Within PBEsol, ReGaSi (P4/nmm) is found to have an E_f of -0.37 eV per atom.
Within r2SCAN+SOC, a bismuth-on-tantalum substitution (Bi_Ta) in TaNb3Mo (P-1) (1 out of 6) (remark: doubtful: it includes the strain energy of another functional's geometry) is found to have a substitution energy of 0.88 eV.
Within r2SCAN+SOC, HfNbTaTiC4 (P-1) (remark: doubtful: it includes the strain energy of another functional's geometry) is found to have a HfNbTi2C4–HfNbTa2C4 mixing energy (C2/m endmembers as reference) of -17.62 meV/atom.
Sc2In3 (100) (P4/m) (10.6 Å thick) was studied in r2SCAN, where its calculated energy gap equals 0.00 eV.
Within HSE06, Pt5Cu2Ga (100) (Pbam) (8.1 Å thick) is found to have a N(E) within ~0.2 eV of E_F of 0.537 states/eV per atom.
Within PET-OMat-S (machine-learned potential), PdNi4S8 (F-43m) is found to have an E_f of -0.28 eV per atom.
Within vdW-DF3-opt2, Ru2NiCu (110) (P4/mmm) (7.2 Å thick) is found to have a work function φ of 5.21 eV.
Within r2SCAN, Mg3La4Sc (110) (P4/mmm) (5.5 Å thick) is found to have an average nearest-neighbor distance ⟨d_NN⟩ of 3.239 Å, a height difference between the highest and lowest nuclei in the film of 3.350 Å and a minimum nearest-neighbour distance of 3.126 Å.
Within r2SCAN, a tungsten-on-zirconium substitution (W_Zr) in ZrInSeS (R3m) (1 out of 7) (remark: doubtful: it includes the strain energy of another functional's geometry) is found to have a substitution energy of 3.55 eV.
Within r2SCAN+rVV10+SOC, a neutral sulfur-on-selenium antisite (S_Se) (site 1 of 7) in ZrSn3SSe7 (P1) (24-atom cell, μ_i = μ_i(pure element)) (remark: doubtful: it includes the strain energy of another functional's geometry) is found to have a ΔE_f of -0.38 eV.
melilite-type Ba2CuGe2O7 was studied in PBEsol, where its maximum local spin moment equals 0.604 μB.
Within PBEsol, a chromium-on-calcium substitution (Cr_Ca) in CaCu2O3 (Pmmn) (1 out of 8) is found to have a spin polarisation in the vicinity of the Fermi level of 2.15 % and a maximum local spin moment of 2.103 μB.